| Formula | Space group | Case | Theory | Result |
|---|---|---|---|---|
| Lu3Cr2F15 (lutetium chromium fluoride) | R-3m, #166 | - | r²SCAN+U | calculated band gap 4.25 eV |
| Cs4Au2O (cesium gold oxide) | I4/mmm, #139 | - | r2SCAN | formation energy -0.66 eV/atom |
| intermetallic LaMgAg | P-62m, #189 | - | PBE | bulk modulus 47 GPa |
| LiV3O2N2 | Pmma, #51 | - | the learned potential PET-OMATPES, at its own relaxed structure and not DFT's | volume, as a learned potential alone relaxes it 8.60 Å³ per atom; formation energy, as a learned potential alone relaxes it -1.821 eV per atom; energy above rivals, as a learned potential alone relaxes it 126 meV per atom |
| CsICl2 | R-3m | - | r2SCAN | bulk modulus 12 GPa |
| Th2HfTe6 | P-31m | - | r²SCAN+rVV10 | net magnetic moment 0.00 μB/atom |
| CsVO3 | Pbcm | - | r²SCAN+rVV10 | formation energy -2.59 eV/atom |
| ScSnB2 | P3m1 | - | r2SCAN | formation energy -0.54 eV/atom |
| strontium indium sulfide (SrIn2S4) | Cmcm, #63 | gap: HSE06, wavelength: 589, thickness: 500 | r²SCAN+rVV10 with independent particles and HSE06's gap | electronic permittivity by independent particles 6.85 |
| Y(OH)F2·H2O | C2/m, #12 | - | r2SCAN | electronic permittivity by r2SCAN 2.54 |
| thorium nitride fluoride (ThNF) | R-3m, #166 | - | r2SCAN | formation energy -3.13 eV/atom |
| TiPdGe | P-62m | - | r2SCAN | density 8.08 g/cm³; energy above competing phases 30 meV/atom; cohesive energy 4.93 eV/atom; states at Fermi level 0.36 per eV per atom |